Computed values

## VPd9Sn2 in P4/mmm, tetragonal
DFT (r2SCAN) results
remark: metallic, and in good metals electrons carry most of the heat
bulk-to-shear modulus ratio: 2.57
longitudinal sound velocity: 4.84 km s⁻¹
shear wave velocity: 2.45 km s⁻¹
mean sound velocity vm: 2.75 km s⁻¹
Debye temperature θD: 328 K
minimum lattice thermal conductivity: 0.87 W/m-K